r2SCAN+rVV10//rev-vdW-DF2 run on reaction Al(CH3)* → Al* + CH3* on Al-terminated Al3Ta(110) precovered with 9.3 C per nm², supercell area of 1.4 nm² (remark: the same calculation in rev-vdW-DF2 missed its lab check on clean surfaces' barriers; the layer has a lower arrangement that the search missed; the surface itself rearranges; counts from the reactant's rearranged layer; the top may be too high, as its layer is in a higher form than the reactant's; the search may have missed a lower arrangement of the layer; may include a further rebuilding of the surface; it binds differently on the clean surface; the top lies below the separated reactants or products) finished: ETS(covered) − ETS(clean), both relative to the gas phase = -1.66 eV
rev-vdW-DF2 run on pristine (111) facet of Ir, ordered monolayer of the phosphonic acid C6H6F9O3P (R-PO(OH)2 → RPO3H* + ½ H2, R = 1H,1H,2H,2H-perfluorohexyl), 1-molecule cell, 2.24 molecules/nm² finished: no. of gauche bonds in tails = 0 per cell, mean molecule–substrate bond count = 2 per molecule, average length of the bonds between the molecule's oxygen and surface iridium = 2.12 Å
DFT (r2SCAN) run on monoclinic HfO₂, Ti_Hf–Nᵢ, total magnetic moment 0 μB for q = -1 and 1 μB for q = -2, metastable configuration at q = -1 (remark: one charge is never the lowest (negative U); this method missed its lab check) finished: charge-state transition level (-1/-2) referenced to the VBM = 3.56 eV, charge-state transition level (-1/-2) under the CBM = 1.03 eV
r2SCAN+rVV10 run on α-cristobalite SiO₂(101) surface with 4.9 single silanol groups/nm², reaction O-H* + InEt3 → O-InEt2* + C2H6 (first ligand exchange), cell area 1.63 nm² finished: TS bond length of the new H-C bond = 1.52 Å, TS bond length of the new In-O bond = 2.64 Å, TS bond length of the scissile O-H bond = 1.13 Å, TS bond length of the scissile In-C bond = 2.41 Å, TS imaginary frequency (lower bound) = 576 1/cm
CCSD(T)//ωB97X-D3(BJ) run on formation of IrH₂I(CO)₃ from IrH(CO)₃ and HI by gas-phase oxidative addition (remark: the same calculation in ωB97M-V missed its lab check on activation energies; its basis overbinds saddles with such heavy atoms, so the barrier is probably too low) finished: activation enthalpy at 298 K relative to the separated reactants on the singlet surface = -29.8 kJ mol⁻¹
LAK on r2SCAN geometries run on amorphous Ga-Zn oxide (Ga:Zn = 5:1), O atom (bonded to 3 Ga; 3.32 Å from the defect) at an O vacancy (charge 0; the missing O was bonded to 2 Ga and 1 Zn; nearest metals Zn at 1.6 Å, Ga at 1.7 Å, Ga at 1.7 Å, Ga at 3.2 Å and Ga at 3.7 Å) (remark: such values missed their lab check; a learned potential made the glass) finished: oxygen-17 quadrupolar coupling C_Q = 4.39 MHz
HSE06 on r2SCAN geometries run on amorphous In-Ga oxide (In:Ga = 1:5), O atom (bonded to 2 In and 2 Ga at 1.91 to 2.23 Å), defect-free, quenched sample 3 (remark: such values missed their lab check; a learned potential made the glass) finished: oxygen-17 quadrupolar coupling C_Q = -3.14 MHz
DFT (PBEsol) run on otherwise hydrogen-saturated 2×1 silicon (001) surface, band of the symmetric Si-H stretch of SiH3 bonded to Si (one mode per cell) at the reacting site after the step SiH3CH3(g) → SiH3* + CH3* (at the two atoms of one dimer (bare Si and bare Si)), 2.4 nm² surface cell (remark: the product may have lower forms) finished: average length of the stretching bonds = 1.501 Å